{"compound": "monoclinic ZrO2", "space_group": "P21/c", "system": "interstitial H next to interstitial O, charge -1, atom: Zr with 8 O at 2.07 to 2.34 Å, 2.2 Å from the defect", "method": "r2SCAN meta-GGA", "net Bader charge on Zr in the ground state [e]": 2.66, "Zr Bader charge variation ΔQ with respect to the perfect lattice [e]": 0.00}